Simulation summary

## HfS2 (hafnium disulphide) (R-3m), freestanding sheet, 2-layer slab
MACE-MPA-0+D3(BJ) (machine-learned potential) results
cleavage energy: 0.4 J m⁻²

## SnSi6Ge5 (P1)
HSE06 results
computed VBM–CBM gap: 0.8 eV

## SbAlTe3 (P-1), (001) surface plane, thickness t = 21.5 Å
N12-SX results
computed VBM–CBM gap: 0.4 eV

## InZnBa2 (I4/mmm)
HSE06 results
mean atomic volume: 37 Å^3/atom

## Al4CoIr5, (110) thin film, around 8 Å in thickness
HISS results
computed VBM–CBM gap: 0.0 eV

## Co5Rh3Ru2 (P3m1)
r²SCAN results
DOS within ~0.4 eV of EF: 0.978 states/eV per atom
spin polarisation of the electronic states near the Fermi level: -24.80 %
largest single-site spin moment (m_max): 2.064 μ_B

## SrLaCuSe3 (P21/m), (010) surface, 4.1 Å film
PBEsol results
specific surface energy: 0.6 J m⁻²

## Sr2CuO3 (distrontium cuprate) (Immm), La incorporated on the Sr sublattice (La(Sr)), 1 out of 10
r2SCAN+SOC results
remark: doubtful: it includes the strain energy of another functional's geometry
energy of substitution: -1.7 eV

## Ni5Mn (Fmmm), Cr incorporated on the Mn sublattice (Cr(Mn)) (site 1 of 2), 1 out of 8
PBEsol results
remark: doubtful: it relaxed to a cell whose proportions differ from the given one's by over 8%
DOS within ~0.4 eV of EF: 1.396 states/eV per atom
spin polarisation of the electronic states near the Fermi level: -38.53 %
net magnetic moment of the simulation cell (spin only): 16.56 μ_B
largest single-site spin moment (m_max): 2.711 μ_B

## Pd6CrV (P4/mmm), neutral Cr antisite on the Pd site (Cr(Pd)) (next to 4 Cr and 8 Pd), 32 atoms/cell
r²SCAN results
DOS within ~0.4 eV of EF: 0.953 states/eV per atom
spin polarisation of the electronic states near the Fermi level: 61.03 %
net magnetic moment of the simulation cell (spin only): 22.27 μ_B
largest single-site spin moment (m_max): 3.493 μ_B

## PdW2 (P4/nmm)
PBEsol results
cell length a: 3.211 angstrom
unit-cell edge length c: 8.882 angstrom
ρ_calc: 17.19 g/cc
mean nearest-neighbor separation: 2.692 angstrom
average distance from W to its 8 nearest neighbors: 2.724 angstrom

## Sr6PtBi2 (P-62m)
PET-OMat-S (machine-learned potential) results
Hill shear modulus: 14.79 GPa
polycrystalline Young's modulus (Hill): 37.62 GPa
elastic stiffness constant C11: 45.64 GPa
elastic stiffness constant C12: 18.77 GPa
elastic stiffness constant C13: 18.08 GPa
elastic stiffness constant C33: 46.02 GPa